Computed values

* Ti2AgAl3 (Cmmm): r²SCAN+SOC electronic DOS in a window of about ±0.2 eV centered on the Fermi energy 0.480 states/eV per atom
* AlBNP (Pmm2), -3% (010) biaxial strain, out-of-plane dimension fixed: r2SCAN electronic DOS in a window of about ±0.2 eV centered on the Fermi energy 0.141 states/eV per atom, elastic strain energy 24.11 meV/atom, direction-averaged in-plane stress σ$_{ip}$ (positive for tension) -12.15 GPa
* NiSbSe (Pmn21): HSE06 electronic DOS in a window of about ±0.2 eV centered on the Fermi energy 0.458 states/eV per atom
* Sr$_{2}$Ir$_{3}$Ag (R$\bar{3}$m): HISS electronic DOS in a window of about ±0.2 eV centered on the Fermi energy 0.706 states/eV per atom
* FeAu$_{2}$Rh (I$\bar{4}$m2), pressure: 4 GPa: WC electronic DOS in a window of about ±0.2 eV centered on the Fermi energy 0.610 states/eV per atom, average band velocity magnitude at E$_{F}$ 4.085 10⁵ m/s, degree of spin polarisation around E$_{F}$ -38.40 %, largest local magnetic moment (spin contribution) 3.154 Bohr magnetons
* La$_{2}$MnCoSi$_{6}$ (Amm2): r2SCAN electronic DOS in a window of about ±0.2 eV centered on the Fermi energy 0.406 states/eV per atom
* Ru5Ge2Si3 (P4/mmm): WC electronic DOS in a window of about ±0.2 eV centered on the Fermi energy 0.146 states/eV per atom
* SrMg$_{2}$InSn (I4mm), shear strain of +5.4% between the [110] and [001] directions: HISS+SOC electronic DOS in a window of about ±0.2 eV centered on the Fermi energy 0.209 states/eV per atom, elastic strain energy 9.169 meV/atom, τ 1.931 GPa
* NbGe$_{2}$ (I4/mmm): BEEF-vdW electronic DOS in a window of about ±0.2 eV centered on the Fermi energy 0.324 states/eV per atom, average band velocity magnitude at E$_{F}$ 6.703 10⁵ m/s
* MoNbPd$_{4}$ (Pmmm): r²SCAN+SOC electronic DOS in a window of about ±0.2 eV centered on the Fermi energy 0.603 states/eV per atom
* Zr3Nb3Ir2 (Pmm2), on the lattice of Ti3Nb3Ir2: optB88-vdW electronic DOS in a window of about ±0.2 eV centered on the Fermi energy 0.759 states/eV per atom
* WMoRu4Ir2 (Amm2): HSE06 electronic DOS in a window of about ±0.2 eV centered on the Fermi energy 0.369 states/eV per atom